Crystal, Symmetry, System, Theory, Remark, Result
OsRhAl2, Fm-3m, "(110) surface, 8.4 Å film", DFT (PBEsol), -, average nearest-neighbor distance 2.548 Å; slab thickness between the outermost nuclei 6.368 Å; minimum interatomic distance 2.524 Å
PdAs2, C2/c, "(001) surface, 10.6 Å film", DFT-LDA, -, average nearest-neighbor distance 2.430 Å; slab thickness between the outermost nuclei 8.978 Å; minimum interatomic distance 2.380 Å
face-centered cubic Co, -, "(001) slab, 14.1 Å thin film", DFT (PBE), -, average nearest-neighbor distance 2.459 Å; slab thickness between the outermost nuclei 12.22 Å; minimum interatomic distance 2.437 Å
RuIr, P-6m2, "(11-20) surface, 8.1 Å film", DFT (PBEsol), -, average nearest-neighbor distance 2.567 Å; slab thickness between the outermost nuclei 6.517 Å; minimum interatomic distance 2.566 Å
Pd2GeSi, "Pmn21, No. 31", "(100) slab, 7.0 Å thin film", DFT (PBEsol), -, average nearest-neighbor distance 2.406 Å; slab thickness between the outermost nuclei 5.146 Å; minimum interatomic distance 2.339 Å
Ge4S4Te3Se, -, sheet, DFT-LDA, -, average nearest-neighbor distance 2.504 Å; thickness d from the bottommost to the topmost atom 3.276 Å; unit cell dimension a 6.977 Å; mean nearest-neighbour (NN) distance of selenium for a coordination number of 3 2.507 Å; mean nearest-neighbour (NN) distance of tellurium for a coordination number of 3 2.819 Å
TiVSi4, "F222, No. 22", "(110) slab, 4.0 Å thin film", DFT (PBEsol), -, average nearest-neighbor distance 2.487 Å; slab thickness between the outermost nuclei 2.338 Å; minimum interatomic distance 2.436 Å
PdTa2S3Te2Se, -, sheet, DFT (PBE), -, average nearest-neighbor distance 2.507 Å; thickness d from the bottommost to the topmost atom 4.163 Å; unit cell dimension a 3.346 Å; lattice constant b 18.95 Å; mean nearest-neighbour (NN) distance of selenium for a coordination number of 3 2.570 Å; mean nearest-neighbour (NN) distance of tellurium for a coordination number of 3 2.858 Å
PdNiSi2, "Pmn21, No. 31", "(100) slab, 8.5 Å thin film", DFT (PBEsol), -, average nearest-neighbor distance 2.293 Å; slab thickness between the outermost nuclei 6.701 Å; minimum interatomic distance 2.210 Å
Sn4Ge3, "C2/m, No. 12", "(001) slab, 12.3 Å thin film", DFT (PBEsol), -, average nearest-neighbor distance 2.810 Å; slab thickness between the outermost nuclei 10.03 Å; minimum interatomic distance 2.697 Å
TiCu2, Cmcm, "(001) surface, 6.5 Å film", r2SCAN meta-GGA, -, average nearest-neighbor distance 2.556 Å; slab thickness between the outermost nuclei 4.503 Å; minimum interatomic distance 2.539 Å
RuCoAl4, R-3m, "(11-20) surface, 8.1 Å film", DFT (PBEsol), -, average nearest-neighbor distance 2.408 Å; slab thickness between the outermost nuclei 6.371 Å; minimum interatomic distance 2.358 Å
CdGeN2, "P3m1, No. 156", "(11-20) slab, 8.2 Å thin film", DFT (PBEsol), -, average nearest-neighbor distance 1.912 Å; slab thickness between the outermost nuclei 7.292 Å; minimum interatomic distance 1.742 Å
InSe, R3m, "sheet, 3 layers", PBE+D3(BJ), -, average nearest-neighbor distance 2.656 Å; thickness d from the bottommost to the topmost atom 21.99 Å; mean layer spacing 8.308 Å
GeC, "R-3m, No. 166", "(11-20) slab, 6.5 Å thin film", DFT (PBE), -, average nearest-neighbor distance 1.722 Å; slab thickness between the outermost nuclei 5.280 Å; minimum interatomic distance 1.323 Å
InGaPAs, -, "(11-20) film, roughly 8 angstroms thick, using the ordered phase's crystallographic axes, outermost arsenic atoms replaced by antimony", DFT (PBEsol), -, average nearest-neighbor distance 2.443 Å; thickness d from the bottommost to the topmost atom 7.547 Å; substituent–host nearest-neighbor distance in the film 2.613 Å
MgZnO2, Cm, "(010) surface, 8.2 Å film", DFT (PBEsol), -, average nearest-neighbor distance 1.921 Å; slab thickness between the outermost nuclei 6.554 Å; minimum interatomic distance 1.853 Å
Pd2Ni3, Immm, "(001) surface, 6.6 Å film", DFT (PBEsol), -, average nearest-neighbor distance 2.454 Å; slab thickness between the outermost nuclei 4.989 Å; minimum interatomic distance 2.393 Å
Ti2PtNiSi2, "Pmn21, No. 31", "(100) slab, 5.6 Å thin film", r2SCAN meta-GGA, -, average nearest-neighbor distance 2.388 Å; slab thickness between the outermost nuclei 4.133 Å; minimum interatomic distance 2.215 Å
CoCuAl2, Cmme, "(110) surface, 8.5 Å film", DFT (PBE), -, average nearest-neighbor distance 2.452 Å; slab thickness between the outermost nuclei 6.706 Å; minimum interatomic distance 2.392 Å
Mg2Zn3Te5, "Imm2, No. 44", "(100) slab, 8.8 Å thin film", DFT (PBEsol), -, average nearest-neighbor distance 2.627 Å; slab thickness between the outermost nuclei 7.147 Å; minimum interatomic distance 2.578 Å
TiNbGe2, "Cmmm, No. 65", "(010) slab, 4.7 Å thin film", DFT (PBEsol), -, average nearest-neighbor distance 2.606 Å; slab thickness between the outermost nuclei 2.321 Å; minimum interatomic distance 2.590 Å
SrFe2As2, "I4/mmm, No. 139", "(101) slab, 3.8 Å thin film", DFT (PBE), doubtful, average nearest-neighbor distance 2.482 Å; slab thickness between the outermost nuclei 3.420 Å; minimum interatomic distance 2.275 Å
Mo2S3Se, "C2/m, No. 12", "sheet, 2L", PBE+D3(BJ), -, average nearest-neighbor distance 2.420 Å; thickness d from the bottommost to the topmost atom 9.472 Å; mean layer spacing 6.082 Å
PbGe, "F-43m, No. 216", "(110) slab, 11.4 Å thin film", DFT (PBE), -, average nearest-neighbor distance 2.784 Å; slab thickness between the outermost nuclei 9.805 Å; minimum interatomic distance 2.758 Å
Fe2Co3Al, "P4/mmm, No. 123", "(110) slab, 4.0 Å thin film", DFT (PBE), -, average nearest-neighbor distance 2.369 Å; slab thickness between the outermost nuclei 2.410 Å; minimum interatomic distance 2.338 Å
VS2, P-3m1, "sheet, 3 layers", PBE+D3(BJ), -, average nearest-neighbor distance 2.332 Å; thickness d from the bottommost to the topmost atom 14.21 Å; mean layer spacing 5.628 Å
TiPtSi, "F-43m, No. 216", "(110) slab, 6.3 Å thin film", DFT (PBE), -, average nearest-neighbor distance 2.478 Å; slab thickness between the outermost nuclei 4.229 Å; minimum interatomic distance 2.420 Å
In3PAsSb, "Imm2, No. 44", "(100) slab, 8.9 Å thin film", DFT (PBE), -, average nearest-neighbor distance 2.651 Å; slab thickness between the outermost nuclei 7.312 Å; minimum interatomic distance 2.556 Å
RbZrFeAs2, "I-4m2, No. 119", "(100) slab, 8.4 Å thin film", DFT (PBEsol), -, average nearest-neighbor distance 2.660 Å; slab thickness between the outermost nuclei 6.633 Å; minimum interatomic distance 2.315 Å
PbTe, -, "(010) film, ca. 8 Å thick, outermost tellurium exchanged for sulfur", DFT (PBEsol), -, average nearest-neighbor distance 2.937 Å; thickness d from the bottommost to the topmost atom 5.204 Å; substituent–host nearest-neighbor distance in the film 2.895 Å
KNa2AuO2, "Pnnm, No. 58", "(001) slab, 4.0 Å thin film", DFT (PBE), -, average nearest-neighbor distance 2.174 Å; slab thickness between the outermost nuclei 4.952 Å; minimum interatomic distance 2.031 Å